With hybrid DFT (HSE06), we obtain for an Al_Cu (q = 0) center in IrCuAl₂ (No. 67) (32-atom supercell, elemental reference states) (remark: doubtful: it includes the strain energy of another functional's geometry) a formation energy E_f of 1.72 eV. With hybrid DFT (HSE06), we obtain for a v_Sn (q = 0) center (11-fold site) in Ca₂Au₃Sn₂ (No. 12) (42-atom supercell, elemental reference states) (remark: doubtful: it includes the strain energy of another functional's geometry) a formation energy E_f of 2.27 eV. With rVV10, we obtain for a Te_In (q = 0) center (site 4 of 4) in In₄Ga₄Se₇Te (No. 1) (32-atom supercell, elemental reference states) a formation energy E_f of 2.11 eV. With r²SCAN+D3(BJ), we obtain for a v_Se (q = 0) center (site 3 of 3) in ordered CdSe₀.₇₅Te₀.₂₅ (No. 6) (32-atom supercell, elemental reference states) a formation energy E_f of 3.08 eV. Calculations on a Cᵢ (q = 0) center in Sc₂CoAl₈ (No. 123) (33-atom supercell, elemental reference states) with DFT (PBEsol) yield a formation energy E_f of 0.90 eV. With rev-vdW-DF2, we obtain for an In_Pd (q = 0) center (site 1 of 2) in CaPd₆In₆ (No. 12) (26-atom supercell, elemental reference states) (remark: doubtful: it includes the strain energy of another functional's geometry) a formation energy E_f of 1.04 eV. With DFT (r2SCAN), we obtain for an I_Te (q = 0) center in BaTeI (No. 12) (30-atom supercell, elemental reference states) a formation energy E_f of -0.25 eV. Calculations on a v_Ga (q = 0) center in PdCuGaO₄ (No. 74) (28-atom supercell, elemental reference states) with r²SCAN-L (remark: doubtful: it includes the strain energy of another functional's geometry) yield a formation energy E_f of 5.99 eV. With hybrid DFT (HSE06), we obtain for a Pd_Bi (q = 0) center in Pd₉ZnBi₂ (No. 123) (24-atom supercell, elemental reference states) (remark: doubtful: it includes the strain energy of another functional's geometry) a formation energy E_f of 1.88 eV. Calculations on a v_Si (q = 0) center in Y₂Cr₂CSi₂ (No. 12) (28-atom supercell, elemental reference states) with DFT (r2SCAN) yield a formation energy E_f of 3.36 eV. Calculations on a v_O (q = 0) center (site 5 of 10) in Sc₄HfTiO₁₀ (No. 8) (48-atom supercell, elemental reference states) with r²SCAN+D3(BJ) yield a formation energy E_f of 6.99 eV. Calculations on a Nbᵢ (q = 0) center in TaNb₂MoS₈ (No. 25) (24-atom supercell, elemental reference states) with r²SCAN+D3(BJ) yield a formation energy E_f of -2.59 eV. Calculations on a Cdᵢ (q = 0) center in CdSb₂ (No. 98) (supercell of 24 atoms, under cadmium-rich conditions) with DFT (PBEsol) yield a formation energy E_f of 0.63 eV. With PBEsol+D3(BJ), we obtain for a Na_In (q = 0) center in Na₂BiInSe₄ (No. 10) (32-atom supercell, elemental reference states) (remark: doubtful: it includes the strain energy of another functional's geometry) a formation energy E_f of 0.95 eV. Calculations on a v_Sc (q = 0) center in strontium scandate (No. 227) (56-atom supercell, elemental reference states) with DFT (PBEsol) yield a formation energy E_f of 13.26 eV. With optPBE-vdW, we obtain for a Sn_Ta (q = 0) center in TaSn₂ (No. 140) (supercell of 24 atoms, under tin-rich conditions) (remark: doubtful: it includes the strain energy of another functional's geometry) a formation energy E_f of 0.97 eV.